When a (10$\bar{1}$2) slab of ScMo$_2$N$_3$ [P6$_3$/mmc, hexagonal] is calculated with r2SCAN, the surface energy σ is 1.36 J m⁻².
We ran r2SCAN on YNiRuIrPdZn [Cm] (remark: the magnetic order is undecided) and found that its maximum atomic magnetic moment μ$_{max}$ is 0.48 μB, its magnetisation μ$_{0M}$ is 0.01 T, its abs((N_↑ − N_↓)/(N_↑ + N_↓)) at E$_F$ is 1 % and its energy gain of the FM state over the most stable alternative spin configuration is 0.0 meV per magnetic atom.